M'-YTaO4 in P2/c, No. 13 (sheared by +3.6% between the [010] and [001] axes) was studied in optB88-vdW, where its hole mass (harmonic mean over directions) equals 2.011 m_e.
Within rVV10, monoclinic C2H4N4 in P21/c, No. 14 (P = 1 GPa) (remark: without LO-TO splitting) is found to have a top optical phonon of 3226 cm-1.
Within PBEsol, orthorhombic CoCuO4 in Cmmm, No. 65 is found to have a net moment of 0.30 μB/atom.
rhombohedral Co4NiCu3 in R-3m, No. 166 was studied in EAM (force field), where its volume equals 11.3 Å³/atom.
orthorhombic LiCuZnHfS4 in P222, No. 16 (+1% axial strain in the [010] direction) was studied in TPSS, where its calculated smallest direct gap equals 1.500 eV.
Within EV93, orthorhombic MgTiO3 in Cmcm, No. 63 is found to have a calculated band gap of 2.14 eV. Experiment gives MgTiO3 (R-3) a band gap of 3.7 eV (298 K).
tetragonal UMn2Ge2 in I4/mmm, No. 139 was studied in HSE06 (remark: doubtful: the average over energy may be far from the value at the Fermi level itself, and can even change the other way), where its density of states within about 0.2 eV of the Fermi level equals 0.520 states/eV per atom.
hexagonal CoB in P-6m2, No. 187 (keeping the RuB lattice) was studied in PBEsol, where its density of states within about 0.2 eV of the Fermi level equals 0.730 states/eV per atom, its mean Fermi velocity equals 2.508 10⁵ m/s, its spin polarisation near the Fermi level equals -21.63 % and its largest spin moment on one atom equals 0.370 μB.
CrGa in Fd-3m (on the lattice of CrAl) was studied in HISS, where its calculated band gap equals 0.00 eV.
orthorhombic Sb2Se3 in Pnma was studied in r2SCAN, where its onset of strong absorption (10 per μm) equals 1.476 eV, its reflectance at 589 nm equals 49.53 %, its refractive index at 589 nm equals 5.140, its extinction coefficient at 589 nm equals 1.743, its refractive index at 193 nm equals 1.098 and its extinction coefficient at 193 nm equals 1.739. When it is measured, the refractive index is 5.132 (at 633 nm, crystalline state, ellipsometry).
Within r2SCAN, Nb5Ir7 in Pmm2 (+1.2% biaxial strain in the (001) plane) is found to have a density of states within about 0.4 eV of the Fermi level of 0.802 states/eV per atom, an energy relative to the unstrained cell of 6.783 meV/atom and a mean in-plane stress, positive in tension of 5.564 GPa.
Within GW (G0W0@r2SCAN), Ba2SrTa2O8 in R-3m (on the lattice of Ba2SrV2O8) is found to have a calculated band gap of 6.28 eV.